a single H adatom on bare TaC(100)
functional: r2SCAN+rVV10
closest Ta separation at the diffusion saddle point (lowest-barrier hop): 2.12 Å
height h at the TS of the most favorable hop, above the top atom of the clean surface: 1.39 Å
Bader charge at the saddle point of the lowest-barrier hop: -0.44 e
magnitude of the adatom's Hirshfeld spin moment at the transition state of the lowest-barrier hop: 0.00 Bohr magnetons

single Co adatom on Ta(110) with Sb in a quarter of its top layer
functional: r2SCAN+rVV10
remark: functionals disagree on its spin; the added element's arrangement is assumed
closest Ta separation at the diffusion saddle point (lowest-barrier hop): 2.34 Å
height h at the TS of the most favorable hop, above the top atom of the clean surface: 1.22 Å
Bader charge at the saddle point of the lowest-barrier hop: -0.33 e
magnitude of the adatom's Hirshfeld spin moment at the transition state of the lowest-barrier hop: 1.70 Bohr magnetons